Computed values

Ti at the coincidence interface of Cu(111) with Mo(110), one solute atom per 1.11 nm², matched at 10:8 surface cells, rotated by 5.3°, Mo strained by 0.3% and -1.7% / r2SCAN (remark: this method missed its lab check; an idealized interface, with no sites tried inside the Mo; the conductor would break within itself first) / Rice-Wang change in the work of separation per solute atom (negative if embrittling) (solute on the Cu fracture surface) 0.46 eV / change in the work of separation per area (solute on the Cu fracture surface) 0.07 J/m²
substitutional Ti at the Al site of the Σ5 (210)[001] symmetric tilt grain boundary in CsCl-type RuAl, one impurity atom per 1.19 nm² / RPBE (remark: not checked against measurements) / Rice-Wang change in the work of separation per solute atom (negative if embrittling) (solute at its most stable site on either fracture surface) 0.10 eV
Cu_Ru substitutional defect at the coincidence-site interface of RuAl(110) and cubic (3C) SiC(111) with Si termination, 1.64 nm² of interface per solute atom, surface cell ratio 13:20, relative rotation 16.1°, residual SiC strain 0.8% / -1.3% / PBEsol (remark: the same calculation in r2SCAN missed its lab check; an idealized interface, with no sites tried inside the SiC; includes a transfer of charge that parted faces wouldn't have) / Rice-Wang change in the work of separation per solute atom (negative if embrittling) (solute on the SiC fracture surface) 0.99 eV
hydrogen solute at the Σ11[11̄0](113) symmetrical tilt grain boundary in face-centered cubic gold, one impurity atom per 0.71 nm² / RPBE (remark: only its sign in r2SCAN was checked against measurements) / Rice-Wang change in the work of separation per solute atom (negative if embrittling) (solute at its most stable site on either fracture surface) -0.60 eV
Ti replacing Ru at the coincidence interface of RuAl(110) with O-terminated α-quartz SiO₂(0001), 1.26 nm² of interface per solute atom, surface cell ratio 10:6, relative rotation 0°, residual SiO₂ strain 1.1% / -1% / RPBE (remark: the same calculation in r2SCAN missed its lab check; an idealized interface, with no sites tried inside the SiO2; the partner has distorted; the host has moments that may be an artifact; the interface was relaxed in a higher electronic state; the conductor would break within itself first; the fracture surfaces are metastable; the bare oxygen-rich face may have a lower form) / Rice-Wang change in the work of separation per solute atom (negative if embrittling) (solute on the RuAl fracture surface) 0.20 eV
Ar at the Σ13 symmetric tilt grain boundary of bcc Mo with boundary plane (510) and tilt axis [001], one impurity atom per 0.76 nm² / r2SCAN (remark: only its sign was checked against measurements) / Rice-Wang change in the work of separation per solute atom (negative if embrittling) (solute at its most stable site on either fracture surface) -6.11 eV / change in the work of separation per area (solute at its most stable site on either fracture surface) -1.29 J/m²
Hf at the Cu(111)/TiN(111) coincidence interface with Ti-terminated TiN, 0.66 nm² of interface per solute atom, surface cell ratio 4:3, relative rotation 30°, residual TiN strain -2.4% / -2.4% / RPBE (remark: the same calculation in r2SCAN missed its lab check; an idealized interface, with no sites tried inside the TiN; the conductor would break within itself first) / Rice-Wang change in the work of separation per solute atom (negative if embrittling) (solute on the TiN fracture surface) 1.21 eV
grain-boundary Bi in fcc Cu (Σ7 twist, (111) plane), one impurity atom per 1.16 nm² / PBEsol (remark: only its sign in r2SCAN was checked against measurements) / Rice-Wang change in the work of separation per solute atom (negative if embrittling) (solute at its most stable site on either fracture surface) -2.07 eV